With r2SCAN+rVV10, we obtain for the reaction O-H* + Ru(dmbd)(CO)3 → O-Ru(CO)3(dmbd·H)* (Ru(dmbd)(CO)3 = tricarbonyl(2,3-dimethylbutadiene)ruthenium) at a full inhibitor layer of acetic acid (bound by AcOH + OH* → C2H3O2* + H2O; 3.4 per nm²) on amorphous SiO$_{2}$ surface with an OH density of 4.1 nm⁻² (1.45 nm² of surface per supercell) (remark: not checked against measurements; one patch of a glass that a learned potential made; the slab has a lower form) a transition-state energy (relative to the separated reactants) of 2.02 eV, an activation barrier (from the adsorbed state) of 2.80 eV and a reaction energy (from the separated reactants to the adsorbed products) of 0.17 eV.